Computed values

r2SCAN+rVV10 predicts that the band of the antisymmetric Si-O stretch of O bonded to two Si (one mode per cell) at the reacting site after the step O-H* + SiH2I2 → O-SiH2I* + HI on amorphous SiO₂ with 4.1 OH/nm² (cell covering 1.5 square nanometres) (remark: not checked against measurements; one small patch, and a learned potential made the glass; the product may have lower forms) has an infrared band strength per cell for out-of-plane polarisation of 130 km/mol.
rev-vdW-DF2 predicts that the band of the torsion of OH bonded to Zr (3 modes per cell) on hydroxylated monoclinic ZrO2(-111), with 2.3 terminal OH, 2.3 bridging OH and 2.3 H2O per nm² (1.3 nm² cell) (remark: not checked against measurements) has an infrared band strength per cell for out-of-plane polarisation of 0.3 km/mol.
rev-vdW-DF2 predicts that the band of the bend of OH bonded to two Hf (the higher in wavenumber of 2 such; 2 modes per cell) at the reacting site before the step O-H* + HfCl4 → O-HfCl3* + HCl on hydroxylated (-111) surface of monoclinic HfO₂ with 2.3 terminal OH/nm² and 2.3 bridging OH/nm² (cell covering 1.3 square nanometres) (remark: not checked against measurements) has an infrared band strength per cell for out-of-plane polarisation of 1.4 km/mol.
GGA-PBEsol predicts that the band of the wag of SiH2 bonded to two Ge (2 modes per cell) at the reacting site before the step H* + H* → H2(g) (with both atoms from the first of two neighbouring top atoms that aren't dimerised (SiH-H and SiH-H); each site atom also has an outer H) on H-covered Ge(001)-2×1, with its top layer of Si (cell covering 2.6 square nanometres) (remark: not checked against measurements; rough, from few k-points) has a sum of the two in-plane components of the infrared intensity per cell of 2400 km/mol.
GGA-PBEsol predicts that the band of the symmetric N-H stretch of weakly hydrogen-bonded NH2 bonded to Si (9 modes per cell) on β-Si3N4(0001) with 6.0 NH2 and 6.0 NH per nm² (1.5 nm² cell) (remark: not checked against measurements) has an infrared band strength per cell for out-of-plane polarisation of 24 km/mol.
GGA-PBEsol predicts that the band of the wag of AsH2 bonded to Si (one mode per cell) at the reacting site after the step AsH3(g) → AsH2* + H* (at neighbouring atoms of two dimers in one row (bare Si and bare Ge)) on clean Si(001)-2×1 (2.4 nm² cell) (remark: not checked against measurements; the product may have lower forms) has an infrared band strength per cell for out-of-plane polarisation of 4.4 km/mol.
GGA-PBEsol gives the band of the C-C stretch of CH bonded to two C and Hf (mixed with the bend of CH bonded to two C and Hf; the 2nd highest in wavenumber of 4 such; 2 modes per cell) at the reacting site after the step O-H* + Hf(MeCp)2Me(OMe) → O-Hf(MeCp)2(OMe)* + CH4 on hydroxyl-covered (0001) face of alpha-Al₂O₃ with 15.3 bridged OH groups/nm² (cell covering 1.4 square nanometres) (remark: not checked against measurements; the product may have lower forms) an infrared band strength per cell for out-of-plane polarisation of 0.5 km/mol.
GGA-PBEsol predicts that the band of the torsion of CH3 bonded to Si (2 modes per cell) at the reacting site after the step C-H* + SiMe3(NMe2) → C-SiMe3* + HNMe2 on diamond(111) with one C–H bond at each surface C atom (cell covering 0.9 square nanometres) (remark: not checked against measurements; the product may have lower forms; less sure, as it couples to atoms that were held) has an infrared band strength per cell for out-of-plane polarisation of 0.0 km/mol.
GGA-PBEsol predicts that the band of the C-H stretch of CH bonded to three Si (one mode per cell) at the reacting site after the step SiH4(g) → SiH3* + H* (at an atom of a step's edge and the lower terrace's nearest (bare Si and bare C); with very narrow terraces) on otherwise H-covered 4H-SiC(000-1) with bilayer steps (cell covering 2.6 square nanometres) (remark: not checked against measurements; the product may have lower forms) has an infrared band strength per cell for out-of-plane polarisation of 0.3 km/mol.
GGA-PBEsol predicts that the band of the N-C stretch of CH3 bonded to N (the 3rd highest in wavenumber of 3 such; 2 modes per cell) at the reacting site after the step N-H* + Hf(NEtMe)4 → N-Hf(NEtMe)3* + HNEtMe on AlN(10-10), with one NH2 on each top Al and one H on each top N (0.9 nm² cell) (remark: not checked against measurements; the product may have lower forms; rough, from few k-points) has a sum of the two in-plane components of the infrared intensity per cell of 240 km/mol.
GGA-PBEsol predicts that the band of the O-H stretch of OH bonded to two Zn (the higher in wavenumber of 2 such; one mode per cell) on amorphous InGaZnO4 with 6.9 OH per nm² (1.2 nm² cell) (remark: not checked against measurements; one small patch, and a learned potential made the glass; rough, from few k-points) has a sum of the two in-plane components of the infrared intensity per cell of 1.2 km/mol.